Calculated properties

Compound & Theory & Remark & log10 kf(200 °C) in s⁻¹ & log10 kf(300 °C) in s⁻¹ & log10 kf(400 °C) in s⁻¹ & log₁₀(k_−1/s⁻¹), reverse step, per site with θ = 1 for each reacting adsorbate, T = 300 °C \\
\hline
decomposition of surface-bound SiHCl2 to surface-bound SiHCl and chlorine adatom on Mo(110) & harmonic transition-state theory on optB88-vdW//rev-vdW-DF2 & the same calculation in rev-vdW-DF2 missed its lab check on barriers; the saddle is mainly another motion than the bond's breaking & 12.3 & 12.3 & 12.3 & 2.9 \\